Calculated properties

Task: estimate the DD-RSH-CAM result for Ir_Mg in ordered Mg₀.₂₅Zn₀.₇₅Se (#215) (ordered phase of the alloy).
Answer: emission width at 300 K (electron capture at charge +1) 0.37 eV

Task: estimate the DD-RSH-CAM result for Na_Ga in ordered Ga₀.₂₅Al₀.₇₅P (#215) (ordered phase of the alloy).
Answer: emission width at 300 K (electron capture at charge -1) 0.34 eV

Q: What does HSE06 give for Tiᵢ in ordered Ga₀.₈₇₅Al₀.₁₂₅As (#216) (ordered phase of the alloy) (remark: a lower state may be missing; this method missed its lab check on levels)?
A: The emission width at 300 K (electron capture at charge +2) is 0.20 eV.

Task: estimate the HSE06 result for Pd_Ga in CuAu-I Ga₀.₅Al₀.₅As (ordered phase of the alloy).
Answer: emission width at 300 K (electron capture at charge 0) 0.20 eV

Q: What does HSE06 give for interstitial W in InAlP2 (P-4m2) (remark: a lower state may be missing; this method missed its lab check on levels)?
A: The emission width at 300 K (hole capture at charge 0) is 0.24 eV.

Q: What does HSE06 give for Sb_In in ordered In₀.₂₅Al₀.₇₅P (#215) (ordered phase of the alloy)?
A: The emission width at 300 K (hole capture at charge +1) is 0.30 eV.

Q: What does HSE06 give for Nb_Zn in ordered Mg₀.₅Zn₀.₅O (#26) (ordered phase of the alloy)?
A: The emission width at 300 K (hole capture at charge +2) is 0.77 eV.

Q: What does DD-RSH-CAM give for vanadium on the Zn site in zinc blende ZnS (#216) (remark: this method missed its lab check on levels)?
A: The emission width at 300 K (hole capture at charge 0) is 0.41 eV.